Crystal; Space group; System; Method; Result
paraelectric hexagonal GaYO₃; -; at a pressure of 3 GPa; HSE06@PBE; calculated band gap 4.46 eV
Hf₂LaKSe₆; P4/mmm; -; r2SCAN; volume 27.8 Å³ per atom
MgKSb; P4/nmm; -3% equibiaxial strain in (001); LDA; calculated smallest direct gap 1.419 eV
Zr₃Si₃N₈; R3; -1.2% equibiaxial strain in (0001); PBEsol; volume 11.4 Å³ per atom